Simulation summary

Task: estimate the MS-B86bl result for In substituting for Al (3-fold site) in Ba3Al5 in P63/mmc (1 in 20) (remark: doubtful: it includes the strain energy of another functional's geometry).
Answer: ΔE_sub -0.42 eV

Task: estimate the r2SCAN+SOC result for a zirconium-for-scandium substitution (ZrSc) in Sc₂IrCu in Fm-3m, cubic (substitution level 1/16).
Answer: ΔE_sub 0.25 eV

Task: estimate the DFT-PBEsol result for BaSrCa₂Zn₄Sn₄ in C2/m, monoclinic.
Answer: density ρ 5.595 g/cm³, mean nearest-neighbour (NN) spacing 2.888 Å, lattice constant a 18.43 Å, lattice parameter b 4.647 Å, lattice constant c 8.001 Å and angle β between the conventional lattice vectors a and c 115.5 degrees

Task: estimate the DFT-r2SCAN result for PdCu₆Zn in P-6m2, hexagonal.
Answer: mean density of states in a window of roughly ±0.4 eV centred on EF 0.313 states/eV per atom

Task: estimate the DFT-r2SCAN result for a scandium-for-molybdenum substitution (Sc_Mo) (site 1 of 2) in TiMo₂VS₈ in P3m1, trigonal (substitution level 1/6).
Answer: mean density of states in a window of roughly ±0.4 eV centred on EF 0.298 states/eV per atom, spin polarization around the Fermi energy -5.72 %, total magnetic moment per cell 2.878 μ_B and maximum site-projected spin moment 1.009 μ_B

Q: What does DFT (LDA) give for the (11-20) PbSn₂S₃ surface in P-3m1, trigonal (d_slab = 4.1 Å)?
A: The CBM depth below vacuum is 3.75 eV.

Task: estimate the rev-vdW-DF2 result for the (100) W₂RuNi surface in I4/mmm, tetragonal (d_slab = 7.6 Å).
Answer: mean density of states in a window of roughly ±0.2 eV centred on EF 0.853 states/eV per atom

Q: What does DFT-PBEsol give for AlInGa₂O₆ in P3₁, trigonal?
A: The V/N is 14.3 A^3/atom.

Task: estimate the DFT-PBEsol result for PdNi₄ in I4/m, tetragonal.
Answer: lowest optical-branch frequency at the BZ center (negative for an imaginary mode) 173.2 cm⁻¹

Q: What does DFT-HSE06 give for the (110) ordered Mg₀.₅Zn₀.₅Se surface in I-42d, tetragonal (d_slab = 8.2 Å)?
A: The surface formation energy is 0.41 J m⁻².

Q: What does BEEF-vdW give for a thin film exposing the (010) face of W₂Ga₂Al₇ (~12 Å thick, indexed on the ordered crystal's axes, outermost Ga replaced by In)?
A: The mean density of states in a window of roughly ±0.2 eV centred on EF is 0.468 states/eV per atom.

Q: What does DFT-PBEsol give for a niobium-for-zirconium substitution (NbZr) (8-fold site) in Mn5Si3-type Zr₅Si₃ in P6₃/mcm, hexagonal (substitution level 1/20)?
A: The ΔE_sub is 0.12 eV.

Q: What does DFT-HSE06 give for Ba₄SbTe₂Br in I4/mmm, tetragonal?
A: The V/N is 43.1 A^3/atom.

Task: estimate the rev-vdW-DF2 result for the (100) surface of TaPd3 in Pmmn (9.1 Å film).
Answer: mean density of states in a window of roughly ±0.2 eV centred on EF 0.706 states/eV per atom

Task: estimate the TASK result for a thin film exposing the (110) face of TaNiAl₂ (~8 Å thick, indexed on the ordered crystal's axes, outermost Al replaced by Ge) (remark: doubtful).
Answer: mean density of states in a window of roughly ±0.2 eV centred on EF 0.338 states/eV per atom

Q: What does DFT-r2SCAN give for a (10-11) film of CoPt4 (about 7 Å thick ({733} on the underlying cubic axes), with Pd for the outermost Pt)?
A: The E_vac − EF is 5.17 eV.